1. intermediate species in the vapor-phase ligand exchange of AlH(CH3)2 with Al(C2H5)3 producing AlH(C2H5)(CH3) and Al(C2H5)2(CH3), total spin 0, having both the existing and the new bonds: ωB97M-V//ωB97X-D3(BJ) (remark: not checked against measurements) 298 K enthalpy referenced to the isolated reactants -90.0 kJ mol⁻¹
2. CH2CCHCCH/IrAl(110) with mixed Al/Ir termination: detailed balance with unit sticking on optB88-vdW//rev-vdW-DF2 (remark: the same calculation in rev-vdW-DF2 missed its lab check on binding energies) lg(k_des/s⁻¹) at T = 200 °C -14.9, lg(k_des/s⁻¹) at T = 300 °C -8.8, lg(k_des/s⁻¹) at T = 400 °C -4.5
3. wet-etch step in which H3PO4 in water breaks the Si-O bond of the SiO2 cluster model SiF3-OSi(OH)F2, 3 additional explicit water molecules, 1 M etchant, associative pathway, not the lowest path found: LC-ωPBE-D3(BJ)/SMD//B3LYP-D4 (remark: this method missed its lab check; the vibrations don't confirm a saddle) ΔG‡(25 °C, largest rise from reactants or any earlier minimum) 64.8 kJ mol⁻¹
4. HfO2(-111) (monoclinic, hydroxylated, 2.3 terminal OH nm⁻² + 2.3 bridging OH nm⁻²), surface Hf atom (bonded to 6 O; 1.9 Å below the surface's top heavy atom; one of 6 alike): r²SCAN on r²SCAN+rVV10 geometries Bader atomic charge q(Hf) in the electronic ground state 2.62 e, final-state Bader charge of Hf, including the core-hole charge 2.76 e
5. substitutional Al on the Hf site with a paired O vacancy at the 180° domain boundary on the (010) plane in polar Pca2₁ HfO2, Pbca-like wall with tetragonal mode reversed and polar layers in registry, q = +1, defect pair at (0, 0, 0) and (-0.25, -0.25, 0.25) in the nonpolar parent cell, 3-fold coordinated O site, one pair per 53 Å² of wall, wall motion with O passing through the cation plane: r²SCAN on r²SCAN+rVV10 geometries (remark: not checked against measurements; the wall slides freely from some places; a lower path may be missing; uncorrected for its images' field, which can attract the wall) highest overall energy barrier for domain-wall motion past the defect in the easier direction 1.073 eV, overall activation energy for the domain wall to cross the defect, harder direction 1.074 eV
6. gaseous Zr(NCO)(OMe)2, name: (isocyanato)dimethoxozirconium: ωB97M-V//ωB97X-D3(BJ) (remark: not checked against measurements) AIE 6.37 eV
7. (101) face of alpha-cristobalite SiO2 carrying 4.9 hydroxyls per square nanometre as single silanols, C atom (in C3H9OSi; bonded to 3 H and Si; one of 2 alike) of the adsorbed product of the step O-SiMe3* + H2O2 → O-SiMe2(OMe)* + H2O (earlier: SiMe3(NMe2) binds at O-H and loses NMe2 as HNMe2), adsorbed at an areal density of 0.61/nm²: HSE06 ΔSCF on r²SCAN+rVV10 geometries (remark: its lab check passed, but had no case like this; the product may have lower forms) C 1s binding energy (referenced to the vacuum level of the adsorbate-free surface, calibrated to one measured line) 289.91 eV
8. gaseous AlBr, name: aluminium monobromide: ωB97M-V//ωB97X-D3(BJ) Al 3s component of the MO emptied upon vertical ionization 54 %, Br 4p component of the MO emptied upon vertical ionization 30 %, Al 3p component of the MO emptied upon vertical ionization 13 %, RMS radius of the vertically ionized orbital 1.9 Å
9. gas-phase protolysis Ru(C2H5)Cp(CO)2 + HI → RuCpI(CO)2 + C2H6: ωB97M-V//ωB97X-D3(BJ) (remark: this method missed its lab check on activation energies) activation enthalpy ΔH‡ at 298 K for the singlet pathway from isolated reactants 60.5 kJ mol⁻¹
10. the gas-phase dissociative ionization e⁻ + TiCp(OH)2 → TiCp(OH)⁺ + OH + 2 e⁻: ωB97M-V//ωB97X-D3(BJ) (remark: not checked against measurements) Eth (thermochemical, 0 K) 10.89 eV
11. bixbyite In2O3 (Ia-3), C on O's site next to Ga on In's site, charge +2, on the In site with 6 O at 2.13 to 2.23 Å, atom: Ga with 3 O at 1.87 to 1.89 Å and 1 C at 1.90 Å, part of the defect: DFT (r2SCAN) ground-state q_Bader(Ga) 1.64 e
12. Mg:Hf0.5Zr0.5O2 in the antipolar Pbca phase, 3.12 cation% Mg, with compensating V_O on 1.56% of O sites, film constrained in plane to the (111) net of the polar phase, biaxially strained by +2%, own lowest-energy orientation, alloy modeled by one Zr16Hf15MgO63 SQS: DFT (r2SCAN) (remark: not checked against measurements) relative energy with respect to the ferroelectric Pca2_1 film 2.9 meV per formula unit
13. (2×1)-reconstructed Si0.5Ge0.5(100) with each dimer atom capped by one H, tetrakis(dimethylamido)hafnium adsorbed, surface cell area 1.22 nm²: r²SCAN+rVV10 (remark: not checked against measurements; one random arrangement of the alloy) molecular ΔE_ads (negative for binding) -0.69 eV
14. cyclo[CH(O)CHCHCHCH](ads) on Mo(321): rev-vdW-DF2 (remark: this method missed its lab check) ΔE_form with H2O, CH4 and H2 gases as the energy reference 3.15 eV
15. aqueous species Ru(C2H3N3)2(H2O)4³⁺, octahedral, doublet, ligand bound by 2 ring N, protonated at ring N ×2; ligand, in any protonation state: 1,2,4-triazole: ωB97M-V/SMD//B3LYP-D4 with no outer waters energy of the highest occupied molecular orbital -10.441 eV, LUMO energy (may be a diffuse state) -2.019 eV, gas-to-solution transfer energy (continuum solvent model) -1627.5 kJ mol⁻¹, electric dipole moment μ (centre-of-mass origin) 3.12 D
16. gas-phase ion-pair formation e⁻ + ZnMe(NEt2) → Zn(NEt2)⁺ + CH3⁻ + e⁻: r²SCAN-D4//ωB97X-D3(BJ) (remark: not checked against measurements) Eth (thermochemical, 0 K) 10.16 eV